elementary step SiCl₂I* + * → SiCl₂* + I* on CoSi₂(111) with Si termination / r2SCAN+rVV10//rev-vdW-DF2 (remark: the same calculation in rev-vdW-DF2 missed its lab check; the top lies below the separated reactants or products) / Ea from the adsorbed reactant -0.06 eV
Ga1 P1, Zn in an interstitial position, +2 charge state, 1 × 10²⁰ defects per cm³, excluding phonon scattering by free carriers / HSE06 (partly with r2SCAN force constants) + T-matrix and Boltzmann transport (remark: the same calculation in r2SCAN missed its lab check on dopants that give free carriers; the defect's scattering is probably a little low) / average phonon-defect scattering rate at 0.5 THz due to force-constant changes only 0.0025 ns⁻¹ / average phonon-defect scattering rate at 1 THz due to force-constant changes only 0.056 ns⁻¹ / average phonon-defect scattering rate at 1.5 THz due to force-constant changes only 0.53 ns⁻¹ / average phonon-defect scattering rate at 2 THz due to force-constant changes only 4.1 ns⁻¹ / average phonon-defect scattering rate at 3 THz due to force-constant changes only 56 ns⁻¹